Calculated properties

## oxygen interstitial near the heterointerface of an amorphous HfO2 film on amorphous SiO2, d = 5.0 Å into a-SiO2 (interface 1), coordination 1 O + 1 Si for charge 0 and 2 Si for charge -2
HISS results
remark: one site in one model; shallow levels aren't counted
stable charge state at the VBM of amorphous HfO2: 0.00 e
thermodynamically stable charge state for EF at the a-HfO2 CBM: -2 e

## hydrogen interstitial near the heterointerface of an amorphous HfO2 film on amorphous Al2O3, z = 1.0 Å into a-Al2O3 (z = 0 at interface 1), nearest bonded atoms 1 O at q = +1, 1 Al and 1 Hf at q = -1
r²SCAN results
remark: one site in one model; shallow levels aren't counted
stable charge state at the VBM of amorphous HfO2: 1 e
thermodynamically stable charge state for EF at the a-HfO2 CBM: -1 e